DFT results

α-cristobalite SiO2(101) with 4.9 single silanols per nm², reaction Si-O-H* + InMe3 → Si-O-InMe2* + CH4 (next cycle's ligand exchange; following O-H* + SiCl4 → O-SiCl3* + HCl and then O-SiCl3* + H2O → O-SiCl2(OH)* + HCl and then O-SiCl2(OH)* + H2O → O-SiCl(OH)2* + HCl and then O-SiCl(OH)2* + H2O → O-Si(OH)3* + HCl; the grafted Si is bonded to one O of the surface), 1.63 nm² cell
functional: transition-state theory on HSE06-D3(BJ)//r2SCAN+rVV10 with a ωB97M-V cluster correction
remark: r2SCAN+rVV10 missed its lab check on barriers
log10 of the rate constant of crossing the barrier in s⁻¹ (from the adsorbed state, 300 °C): 6.6
log10 of the rate constant of crossing the barrier in s⁻¹ (from the adsorbed state, 400 °C): 7.5